DFT results

Cu2Al2Se3S (space group C2) was studied in HSE06, where its theoretical direct gap E$_g$^dir equals 2.47 eV and its theoretical electronic band gap E$_g$ with SOC included equals 2.46 eV.